Simulation summary

According to r²SCAN, Rb3Y(BO3)2 (space group P-3m1, trigonal) has an electron DOS mass m_de of 0.57 m0, an effective DOS N_c (T = 300 K) of 1.1e+19 cm⁻³, an energy difference between the first and second conduction bands of 1.95 eV, a valence-band hole effective mass of 2.2 m0, a DOS effective mass m*_DOS (holes) of 3.9 m0 and an effective valence band density of states (300 K) of 1.9e+20 cm⁻³.

At the r²SCAN level, V2MnRu5 (space group I4/mmm, tetragonal) shows an orbital-resolved DOS at E_F for V 3d (eV⁻¹ per V atom) of 1.07, an orbital-resolved DOS at E_F for Mn 3d (eV⁻¹ per Mn atom) of 0.81 and an orbital-resolved DOS at E_F for Ru 4d (eV⁻¹ per Ru atom) of 1.08.

At the r²SCAN level, La2RhPd3In2 (space group P3m1, trigonal) shows a CIE 1976 lightness of 73, a CIE 1976 a* coordinate of 5, a CIELAB b* of -1 and a CIELAB chroma C* of 5.

According to r²SCAN, NbW5Mo4 (space group P4/mmm, tetragonal) has an average QTAIM atomic volume of Nb of 13.9 Å3, an average QTAIM atomic volume of W of 17.1 Å3 and an average QTAIM atomic volume of Mo of 15.1 Å3.

According to r²SCAN, Os2AsP3 (space group Pm) has a ΔH_f of -0.51 eV atom⁻¹.

According to r2SCAN+rVV10, LaYH2Cl4 (space group P-6m2, hexagonal) has a m_e* of 5.10 m0.

At the r²SCAN level, Pd7AuSb2 (space group I4/mmm, tetragonal) shows an interband contribution to ε_2 at 0.5 eV of 90, an interband contribution to ε_2 at 0.75 eV of 37, an interband contribution to ε_2 at 1 eV of 27, an interband contribution to ε_2 at 1.25 eV of 22, an interband contribution to ε_2 at 1.5 eV of 17 and an interband contribution to ε_2 at 2 eV of 15.

According to r2SCAN+rVV10, Tl2SeBr2Cl4 (space group I4/m, tetragonal) has an average QTAIM atomic volume of Tl of 30.1 Å3, an average QTAIM atomic volume of Se of 13.9 Å3, an average QTAIM atomic volume of Br of 31.4 Å3 and an average QTAIM atomic volume of Cl of 27.6 Å3.

According to r2SCAN+rVV10 shifted to the HSE06 gap, CsKNa2Se2 (space group P4mm, tetragonal) has an ordinary refractive index at 589 nm of 2.05 and a refractive index n in the crystallographic c direction at λ = 589 nm of 2.07.

According to r2SCAN shifted to the HSE06 gap, Zn3TeO6 (space group C2/c, monoclinic) has a refractive index n (λ → ∞) of 1.93, an electronic dielectric constant of 3.71, a RI at 589 nm of 1.97, a long-wavelength refractive-index anisotropy of 0.021, a birefringence (λ = 589 nm) of 0.021 and a reciprocal dispersive power of 30.

According to HSE, GaV4S8 (space group F-43m, cubic) has a m_e* of 0.71 m0.

At the r2SCAN+rVV10 level, Cs2NiP2 (space group Cmcm, orthorhombic) shows an atomic volume of 29.1 Å^3/atom.

According to r²SCAN, SrMg2Ge (space group P4/nmm, tetragonal) has an average Bader charge of Sr of 1.29 e, an average Bader charge of Mg of 0.79 e and an average Bader charge of Ge of -2.86 e.

According to r2SCAN+rVV10, NaOsBr5 (space group C2/c, monoclinic) has a net magnetic moment μ of 0.00 μB/atom.

According to r²SCAN, Y3Mg2Pd2CuAl (space group Amm2, orthorhombic) has a modulus of rigidity (G) of 28.0 GPa, a Young modulus of 75.0 GPa, a Poisson's ratio σ of 0.34, a crystal density of 5.47 g/cm3, a bulk modulus of 76.5 GPa and an elastic anisotropy (universal index) of 1.3.

At the r²SCAN level, La2Pt4As3P (space group P-4m2, tetragonal) shows an interband contribution to ε_2 at 0.5 eV of 43, an interband contribution to ε_2 at 0.75 eV of 35, an interband contribution to ε_2 at 1 eV of 31, an interband contribution to ε_2 at 1.25 eV of 23, an interband contribution to ε_2 at 1.5 eV of 14 and an interband contribution to ε_2 at 2 eV of 14.

At the r2SCAN+rVV10 level, Tl3NbSe2S2 (space group Fmm2) shows an average Bader charge of Tl of 0.59 e, an average Bader charge of Nb of 1.79 e, an average Bader charge of Se of -0.87 e and an average Bader charge of S of -0.91 e.

According to r²SCAN, Nd2MoO4(SeO3)2 (space group P-1, triclinic) has a m_e* of 8.00 m0.

At the r²SCAN level, V2AlSb3 (space group P-4m2, tetragonal) shows an interband contribution to ε_2 at 0.5 eV of 23, an interband contribution to ε_2 at 0.75 eV of 21, an interband contribution to ε_2 at 1 eV of 19, an interband contribution to ε_2 at 1.25 eV of 24, an interband contribution to ε_2 at 1.5 eV of 22 and an interband contribution to ε_2 at 2 eV of 24.

At the r2SCAN+U level, Zn2Fe3CrO8 (space group R-3m, rhombohedral) shows a hole effective mass in the ab plane of 3.0 m0 and a hole effective mass along c of 3.0 m0.

At the HSE level, Na3CeSn2S6 (space group C2/m, monoclinic) shows a computed energy band gap of 0.00 eV.

At the r2SCAN+rVV10 level, Y2Sb (space group P4/nmm) shows a magnetization of 0.036 T and a spin polarization at E_F of 21 %.

At the r²SCAN level, LaRh4Cu (space group P-6m2) shows a free-carrier plasma frequency of 4.13 eV, an rms band velocity at the Fermi level of 3.51 ×10⁵ m/s, a ρλ of 11.6 ×10⁻¹⁶ Ω m², a minimum plasma frequency of 2.97 eV, a maximum plasma frequency of 4.60 eV and a best-axis ρλ of 10.1 ×10⁻¹⁶ Ω m².

According to r²SCAN, Sc5TiCo6 (space group Cmmm) has a ΔH_f of -0.32 eV atom⁻¹.